Calculated properties

InAuScY [F-43m]; DFT (r2SCAN); formation energy from the elements: -0.67 eV/atom
Ti3FeBi5O15 [P2_1]; r²SCAN+U; formation energy from the elements: -2.15 eV/atom
CrCu4S4 [I-42m]; DFT (r2SCAN); formation energy from the elements: -0.42 eV/atom
KPd2Bi2 [C2/m]; r²SCAN+rVV10; formation energy from the elements: -0.36 eV/atom
Rh2SrSiAs [I4mm]; DFT (r2SCAN); formation energy from the elements: -0.94 eV/atom
Pd3RhSb2 [Ibam]; DFT (r2SCAN); formation energy from the elements: -0.43 eV/atom
Ga3Ca [P6_3/mmc]; DFT (r2SCAN); formation energy from the elements: -0.38 eV/atom
Ag3TeBr2Cl6 [C2/m]; r²SCAN+rVV10; formation energy from the elements: -0.60 eV/atom
Zn2Pt8V [C2/m]; DFT (r2SCAN); formation energy from the elements: -0.41 eV/atom
Ga4Ag3MgBa2 [P-4m2]; DFT (r2SCAN); formation energy from the elements: -0.30 eV/atom
LiSrGdTe3 [Cmcm]; r²SCAN+rVV10; formation energy from the elements: -1.66 eV/atom
beta-AuTi3 [Pm-3n]; DFT (r2SCAN); formation energy from the elements: -0.39 eV/atom
PuNa2CsCl6 [R3]; r²SCAN+U; formation energy from the elements: -2.26 eV/atom
C6H5Cu2N5 [P21/c]; r²SCAN+rVV10; formation energy from the elements: 0.06 eV/atom
Zn5Ni [P-62m]; DFT (r2SCAN); formation energy from the elements: -0.12 eV/atom
SnZn5Ni6 [Cmmm]; DFT (r2SCAN); formation energy from the elements: -0.21 eV/atom